Computed values

Q: What does r2SCAN+DMFT at 600 K with a fixed double counting, paramagnetic give for rhombohedral Ru₈MnTi₃Zr₁₂O₄ (R-3m, No. 166) (double counting: fixed, bands: r2scan, kelvin: 600)?
A: The gap in the paramagnetic DMFT spectral function is 0.0 eV, the long-time local moment from DMFT is 2.73 Bohr magnetons and the instantaneous local moment from dynamical mean-field theory is 3.12 Bohr magnetons.

When AgInSe2 (I-42d) is measured, the formation enthalpy is -241.8 kJ/mol.
Q: What does r2SCAN+rVV10 give for trigonal silver indium selenide (P3m1, No. 156)?
A: The heat of formation is -0.46 eV per atom.

Q: What does r2SCAN meta-GGA give for La2YRhO6 (Pmn21)?
A: The theoretical VBM–CBM gap is 0.93 eV.

Q: What does r2SCAN meta-GGA give for the (11-26) facet of rhombohedral TiKS₂ (R-3m, No. 166)?
A: The E_surf is 0.34 J m-2.

Q: What does r2SCAN+rVV10 give for triclinic AuAgCF₆ (P-1, No. 2)?
A: The magnetization M is 0.00 μ_B/atom.

Q: What does r2SCAN+U+rVV10 give for tetragonal Ir₂CuO₆ (P4₂/mnm, No. 136)?
A: The ρ is 9.75 g/cc, the energy relative to competing phases is -22 meV/atom and the density of states at the Fermi energy is 0.35 per eV per atom.

Task: estimate the r2SCAN+U+rVV10 result for trigonal FeSeF₇ (P-3m1, No. 164).
Answer: theoretical minimum direct energy gap 3.49 eV

Q: What does r2SCAN meta-GGA give for Al2NbO5 (P21/c)?
A: The ρ is 4.95 g/cc, the energy relative to competing phases is 87 meV/atom and the E_coh per atom is 6.51 eV per atom.

Q: What does r2SCAN+U give for triclinic MnLaBaF₇ (P-1, No. 2) (remark: the magnetic order is undecided)?
A: The magnetization M is 0.50 μ_B/atom.

Task: estimate the r2SCAN meta-GGA result for the (1 0 1) facet of monoclinic PtIr₅NiCo₃ (Pm, No. 6).
Answer: E_surf 2.29 J m-2

Task: estimate the r2SCAN meta-GGA result for orthorhombic Sn₂FeGe (Cmcm, No. 63).
Answer: ρ 7.09 g/cc, energy relative to competing phases 340 meV/atom, E_coh per atom 3.45 eV per atom and density of states at the Fermi energy 0.47 per eV per atom

Q: What does DFT (PBEsol) give for the (103) surface of FeTh2N4 (I4/mmm)?
A: The E_surf is 1.46 J m-2.

Task: estimate the r2SCAN meta-GGA result for monoclinic BiBaSbSe₂ (P2₁/m, No. 11).
Answer: ρ 5.86 g/cc, energy relative to competing phases 37 meV/atom, E_coh per atom 3.47 eV per atom and density of states at the Fermi energy 0.02 per eV per atom

Task: estimate the r2SCAN meta-GGA result for orthorhombic CoBaN (Pnma, No. 62).
Answer: maximum on-site magnetic moment 1.46 Bohr magnetons, magnetization 0.00 T and magnitude of the spin polarisation of the Fermi-level density of states 0.00 %

Q: What does r2SCAN+U give for orthorhombic CrMnBO₄ (Pnma, No. 62)?
A: The heat of formation is -2.42 eV per atom.

Q: What does r2SCAN meta-GGA give for YV6W (I4/mmm)?
A: The maximum on-site magnetic moment is 1.56 Bohr magnetons, the magnetization is 0.00 T, the magnitude of the spin polarisation of the Fermi-level density of states is 0.00 % and the energy by which FM order is favored over the best competing order is -55 meV per magnetic atom.

Q: What does r2SCAN meta-GGA give for the (1 1 0) facet of tetragonal zinc antimonate (P4₂/mnm, No. 136)?
A: The E_surf is 1.25 J m-2.

Task: estimate the r2SCAN+U result for rhombohedral MoFeO₃ (R3c, No. 161) (remark: the magnetic order is undecided).
Answer: maximum on-site magnetic moment 3.86 Bohr magnetons, magnetization 0.00 T and energy by which FM order is favored over the best competing order -203 meV per magnetic atom

Task: estimate the r2SCAN meta-GGA result for hexagonal Mn₃CaGe (P6/mmm, No. 191).
Answer: ρ 4.43 g/cc, energy relative to competing phases 369 meV/atom, E_coh per atom 3.13 eV per atom and density of states at the Fermi energy 0.40 per eV per atom

Q: What does r2SCAN+rVV10 give for triclinic Ga₃S₄ (P-1, No. 2)?
A: The magnetization M is 0.00 μ_B/atom.

When LiAlH4 (P21/c) is measured, the density is 917 kg/m³ (298 K).
Q: What does r2SCANh give for alpha-lithium aluminum hydride?
A: The theoretical minimum direct energy gap is 6.06 eV, the ρ is 0.94 g/cc and the energy relative to competing phases is 27 meV/atom.

Q: What does r2SCAN+U give for cubic sodium cuprate(III) (Fd-3m, No. 227)?
A: The modulus of elasticity in shear is 83 GPa and the Young's modulus E is 205 GPa.

Task: estimate the diffusion Monte Carlo on cohesion (with LDA's fixed nodes) result for Sc2CF2 (P-3m1).
Answer: atomisation energy per atom calculated with diffusion QMC 6.02 eV per atom

Task: estimate the a photovoltaic cell's simulation (drift-diffusion, with HSE06's gap and AMSET on r2SCAN's bands) result for rhombohedral CdHgMg₂Te₄ (R3m, No. 160).
Answer: light-to-electricity conversion efficiency under the lamp 6.3 %, FF under lamp light 56 %, short-circuit current per unit incident power under lamp illumination 434 mA/W and Voc (lamp illumination) 0.26 V